Computed values

As4Ba3Cu2 [No. 12] by r2SCAN+rVV10 → Fermi-level DOS projected onto Ba 5d orbitals (per eV per Ba atom) 0.022, Fermi-level DOS projected onto Cu 3d orbitals (per eV per Cu atom) 0.019, Fermi-level DOS projected onto As 4s orbitals (per eV per As atom) 0.002, Fermi-level DOS projected onto As 4p orbitals (per eV per As atom) 0.059